{"compound": "monoclinic KPu(AsO₄)₂", "space_group": "C2/m", "method": "r²SCAN shifted to the HSE06 gap", "long-wavelength refractive index": 1.84, "electronic part of the relative permittivity (εel)": 3.39, "optical constant n at 589 nm": 1.98, "birefringence in the long-wavelength limit": 0.052, "Δn(589 nm)": 0.039, "E_onset (direct absorption, α = 1/μm) [eV]": 2.40}
{"compound": "orthorhombic PoO(SeO₃)", "space_group": "Ima2", "method": "r²SCAN shifted to the HSE06 gap", "long-wavelength refractive index": 2.12, "electronic part of the relative permittivity (εel)": 4.51, "optical constant n at 589 nm": 2.20, "birefringence in the long-wavelength limit": 0.124, "Δn(589 nm)": 0.149, "Abbe number": 21}
{"compound": "trigonal Rb₃Bi₂PaO₉", "space_group": "P3̄m1", "method": "r²SCAN shifted to the HSE06 gap", "long-wavelength refractive index": 2.50, "electronic part of the relative permittivity (εel)": 6.27, "optical constant n at 589 nm": 2.42, "birefringence in the long-wavelength limit": 0.308, "Δn(589 nm)": 0.212, "E_onset (direct absorption, α = 1/μm) [eV]": 0.98}
{"compound": "monoclinic Ca₂AlSbO₆", "space_group": "P2₁/c", "method": "r²SCAN shifted to the HSE06 gap", "long-wavelength refractive index": 1.86, "electronic part of the relative permittivity (εel)": 3.46, "optical constant n at 589 nm": 1.88, "birefringence in the long-wavelength limit": 0.011, "Δn(589 nm)": 0.011, "Abbe number": 51}
{"compound": "monoclinic AgBS₂", "space_group": "C2/c", "method": "r²SCAN+rVV10 shifted to the HSE06 gap", "long-wavelength refractive index": 2.41, "electronic part of the relative permittivity (εel)": 5.80, "optical constant n at 589 nm": 2.54, "birefringence in the long-wavelength limit": 0.176, "Δn(589 nm)": 0.194, "E_onset (direct absorption, α = 1/μm) [eV]": 2.82}
{"compound": "monoclinic Li₂Cr₂O₇·2H₂O", "space_group": "Cc", "method": "r²SCAN shifted to the HSE06 gap", "long-wavelength refractive index": 1.83, "electronic part of the relative permittivity (εel)": 3.33, "optical constant n at 589 nm": 1.89, "birefringence in the long-wavelength limit": 0.092, "Δn(589 nm)": 0.099, "Abbe number": 18}
{"compound": "monoclinic K₂TlUCl₆", "space_group": "C2/m", "method": "r²SCAN+U shifted to the HSE06 gap", "long-wavelength refractive index": 1.70, "electronic part of the relative permittivity (εel)": 2.90, "optical constant n at 589 nm": 1.75, "birefringence in the long-wavelength limit": 0.016, "Δn(589 nm)": 0.020, "Abbe number": 16}
{"compound": "trigonal TlCuTcBr₆", "space_group": "P312", "method": "r²SCAN+rVV10 shifted to the HSE06 gap", "long-wavelength refractive index": 2.58, "electronic part of the relative permittivity (εel)": 6.63, "optical constant n at 589 nm": 2.53, "birefringence in the long-wavelength limit": 0.244, "Δn(589 nm)": 0.225, "E_onset (direct absorption, α = 1/μm) [eV]": 1.21}
{"compound": "changoite (Na₂Zn(SO₄)₂·4H₂O)", "method": "r²SCAN shifted to the HSE06 gap", "long-wavelength refractive index": 1.53, "electronic part of the relative permittivity (εel)": 2.34, "optical constant n at 589 nm": 1.54, "birefringence in the long-wavelength limit": 0.010, "Δn(589 nm)": 0.011, "Abbe number": 84, "experiment": "refractive index 1.515 (at 589 nm, greatest principal value)"}
{"compound": "monoclinic EuYAl₆(BO₃)₈", "space_group": "C2", "method": "r²SCAN shifted to the HSE06 gap", "long-wavelength refractive index": 1.71, "electronic part of the relative permittivity (εel)": 2.93, "optical constant n at 589 nm": 1.75, "birefringence in the long-wavelength limit": 0.100, "Δn(589 nm)": 0.129, "Abbe number": 15}
{"compound": "orthorhombic Ca₂NpO₄", "space_group": "Pbam", "method": "r²SCAN shifted to the HSE06 gap", "long-wavelength refractive index": 1.91, "electronic part of the relative permittivity (εel)": 3.66, "optical constant n at 589 nm": 1.94, "birefringence in the long-wavelength limit": 0.045, "Δn(589 nm)": 0.052, "Abbe number": 39}
{"compound": "rhombohedral Li₂TlPuO₆", "space_group": "R3", "method": "r²SCAN shifted to the HSE06 gap", "long-wavelength refractive index": 2.40, "electronic part of the relative permittivity (εel)": 5.78, "optical constant n at 589 nm": 2.62, "birefringence in the long-wavelength limit": 0.015, "Δn(589 nm)": 0.015, "E_onset (direct absorption, α = 1/μm) [eV]": 2.64}